First-principles data

formula	case	functional	remark	BE(C 1s) relative to E_vac of the surface prior to adsorption (single-line experimental calibration) [eV]
amorphous SiO2 with a surface OH density of 4.1 nm⁻²	C atom (in a molecule with no bond to the surface; bonded to O and Ru; one of 2 alike) of intact adsorbed RuCpEt(CO)2, areal coverage of 0.69 per square nanometer	PBEsol ΔSCF on r2SCAN+rVV10 geometries	its lab check passed, but had no case like this; one small patch, and a learned potential made the glass; the surface is metastable, as it has a lower form	292.15